Computed values

Calculations on the 99Ru nuclear gamma resonance (NGR) spectrum of RuSc (#74) with r2SCAN yield a δ(Ru) relative to metallic Ru of -0.08 mm/s, a Ru quadrupole coupling constant of 0.26 mm/s, a principal EFG component V<sub>zz</sub> at the Ru site of 3.33 ×10²¹ V/m² and an EFG asymmetry (Ru) of 0.35.
With r2SCAN+rVV10, we obtain for the 99Ru nuclear gamma resonance (NGR) spectrum of RuK<sub>2</sub>ONBr<sub>5</sub> (#62) a δ(Ru) relative to metallic Ru of -0.39 mm/s, a Ru quadrupole coupling constant of 0.27 mm/s, a principal EFG component V<sub>zz</sub> at the Ru site of 3.55 ×10²¹ V/m² and an EFG asymmetry (Ru) of 0.08.